Computed values

Compound & Functional & Energy from the start [eV] \\
\hline
Si: the Si(001) surface with 2 P and 4 H added, structure 15ad6c & r2SCAN & -4.46 \\